formula, symmetry, case, method, remark, result
Lu/Ta co-doped tetragonal Hf₀.₅Zr₀.₅O₂ (P42/nmc) with 12.5% Lu and 12.5% Ta on the cation sites, -, "zero stress, one Hf₁₂Zr₁₂Lu₄Ta₄O₆₄ special quasirandom structure (SQS)", PBEsol, not checked against measurements, mean optical permittivity 5.34
amorphous InGaZnO₄ (a-InGaZnO₄), -, "O atom (bonded to 2 In and 1 Ga at 1.84 to 2.20 Å), quenched structure 5, no defects", r2SCAN with semicore states, such values missed their lab check; a learned potential made the glass, quadrupole coupling C_Q of ¹⁷O 4.25 MHz
4-atom Ru cluster on single-layer hexagonal BN, -, no chemical reaction with the support, rev-vdW-DF2, the same calculation in r2SCAN+rVV10 missed its lab check, energy of the heaped or upright form less the flat-lying form -0.14 eV
amorphous indium-zinc oxide (1:2 In:Zn), -, "Zn atom (neighbours O at 1.96, 2.04, 2.08 and 2.09 Å; H at 1.73 Å; nearest metal Zn at 2.60 Å; 1.73 Å from the defect) at interstitial H (charge -1; as H on metal; nearest metals Zn at 1.7 Å, Zn at 1.7 Å, Zn at 1.8 Å, Zn at 2.8 Å and In at 3.2 Å)", r2SCAN, such values missed their lab check; a learned potential made the glass; it may ionize in a larger cell; usually not the lowest form at this charge, quadrupole coupling C_Q of ⁶⁷Zn 18.4 MHz; field-gradient asymmetry η 0.82
a 3-atom Mo cluster on monolayer WS2, -, "lowest form found, unreacted with the surface", rev-vdW-DF2, the same calculation in r2SCAN+rVV10 missed its lab check, binding energy per atom against isolated adatoms (positive if bound) 2.25 eV; energy to detach one atom as an isolated adatom 3.07 eV; energy per atom relative to the bulk metal 3.50 eV; binding energy per atom against free atoms (positive if bound) 3.26 eV
bcc W(110) under a thin melt-quenched SiOCH layer, -, "layer of 51 atoms per nm², mean of 2 samples, 114 Å² surface cell", PBEsol + Boltzmann transport, the same calculation in r2SCAN missed its lab check; a learned potential made the layer, "diffuseness 1 - p of electron scattering (share of drift momentum lost, 0 if specular) 0.670; added resistivity times thickness per surface of a thick film (averaged over current directions) 8.99 μΩ cm nm; added resistivity times thickness per surface of a thick film (current along [001]) 10.91 μΩ cm nm; added resistivity times thickness per surface of a thick film (current along [1-10]) 7.07 μΩ cm nm"
the gas-phase reaction MgCp(NHMe) → MgCp + NHMe, -, -, a collision-limit estimate on r2SCAN-D4//PBE0-D3(BJ), not checked against measurements, log10 of an upper bound on the high-pressure rate constant in s⁻¹ (200 °C) -13.4; log10 of an upper bound on the high-pressure rate constant in s⁻¹ (300 °C) -8.0; log10 of an upper bound on the high-pressure rate constant in s⁻¹ (400 °C) -4.1
"HNEtMe adsorbed on bare cubic TaN(100), distorted", -, "coverage 0.65 × 10¹⁴ cm⁻², molecular state", vdW-DF2, "the same calculation in r2SCAN+rVV10 missed its lab check; the thin slab distorts; the surface is metastable, as it has a lower form", adsorption energy (negative if bound) -1.22 eV
Pca2₁ HfO₂ with 6.25% Si on the cation sites, -, "film orientation (111), biaxial strain -1%, one Hf₃₀Si₂O₆₄ SQS, switching path: uniform, via Pbcm, oxygen through the cation planes", LDA, not checked against measurements, "switching barrier 156.0 meV per formula unit; energy of the reversed state relative to the start, with the dopants left in place -8.0 meV per formula unit; spontaneous polarization (half the charge switched along c) 80.4 μC/cm²"
Si2N2O, Cmc21, "Zn on Si's site, charge +1, spin 3/2, about C1 symmetry, nucleus: O with 1 Si at 1.58 Å and 1 Zn at 1.81 Å, 2.97 Å from the atom with the most spin", HSE06, not fully relaxed, isotropic ¹⁷O hyperfine coupling a -4.36 MHz; axial ¹⁷O hyperfine coupling b (A∥ = a + 2b) -2.96 MHz; quadrupole coupling eQVzz/h of ¹⁷O -4.00 MHz; field-gradient asymmetry η 0.55; net spin on the atom (in its Voronoi cell) 0.054 electrons; net s spin on the atom (in its PAW sphere) 0.002 electrons
uncovered (111) face of copper, -, "surface Cu atom (bonded to 9 Cu, and to N of the adsorbate; 0.1 Å above the adsorbate-free surface's top heavy atom; one of 2 alike) beside intact adsorbed benzotriazole, adsorbed at a surface density of 1.14 × 10¹⁴ per cm²", r2SCAN+rVV10, -, shortest bond length Cu-Cu 2.50 Å; longest bond length Cu-Cu 2.60 Å; bond length Cu-N (to the adsorbate) 2.07 Å
aqueous-phase Si–H scission by OH⁻ in the SiH(SiH₃)₂-H cluster model of Si, -, "1 M etchant, 3 more waters treated explicitly, associative channel", ωB97M-V/SMD//B3LYP-D4, this method missed its lab check, "Gibbs energy of the reactant complex relative to the separated reactants (25 °C) 30.4 kJ/mol; Gibbs energy of the first transition state relative to the separated reactants (Si-O forms, 25 °C) 45.0 kJ/mol; Gibbs energy of the first intermediate relative to the separated reactants (adduct, 25 °C) 34.9 kJ/mol; Gibbs energy of the second transition state relative to the separated reactants (Si-H breaks, 25 °C) 65.7 kJ/mol; Gibbs energy of the second intermediate relative to the separated reactants (with the bond broken and a new group on the center, 25 °C) 59.5 kJ/mol; Gibbs energy of the product complex relative to the separated reactants (25 °C) -58.3 kJ/mol"
α-cristobalite SiO₂(101) slab with a single-silanol surface coverage of 4.9 per nm², -, "ordered monolayer of the aminosilane C14H16F17NSi (O-H* + R-SiMe2(NMe2) → O-SiMe2R* + HNMe2, R = 1H,1H,2H,2H-perfluorodecyl), surface density 2.45 molecules per nm², 2 in each cell", optB88-vdW on rev-vdW-DF2 geometries, not checked against measurements, "reaction energy per molecule (from the uncoated surface and the gas, negative if favourable) -1.95 eV"
non-crystalline Al₂O₃, -, "reaction Al-O + NH3 → Al-NH2 + H-O of one molecule with one Al-O bond, one site picked for a low-lying product, d(Al–O) = 1.75 Å, ∠Al–O–Al = 141°, attacked Al bound to 4 O, leaving O to 2 Al", r2SCAN+rVV10, this method missed its lab check on reaction energies; a learned potential made the glass; other bonds change too; the search is unsure in glasses with a metal; the molecule splits at another bond first; the attacked bond doesn't fully break, "reaction energy (from the free gas and the empty glass, negative if favourable) -0.24 eV"
gas-phase dissociation Al(dmae)⁺ → Al + dmae⁺ (rearranged), -, dmae: 2-dimethylaminoethoxo, ωB97M-V//ωB97X-D3(BJ), not checked against measurements, dissociation energy at 0 K 3.29 eV
a 2-atom W cluster on Rh(111), -, "lowest form found, unreacted with the surface", RPBE, the same calculation in r2SCAN+rVV10 missed its lab check, binding energy per atom against isolated adatoms (positive if bound) -0.13 eV; energy to detach one atom as an isolated adatom -0.27 eV; energy per atom relative to the bulk metal 1.88 eV; binding energy per atom against free atoms (positive if bound) 5.78 eV